{"compound": "a-InGaZnO4 (cooling rate 3 K/ps)", "system": "O atom (bonded to 2 Ga and 1 Zn at 1.83 to 2.00 Å), defect-free, quenched sample 1", "method": "r2SCAN", "remark": "such values missed their lab check; a learned potential made the glass", "quadrupole coupling C_Q of ¹⁷O [MHz]": 5.13, "field-gradient asymmetry η": 0.32}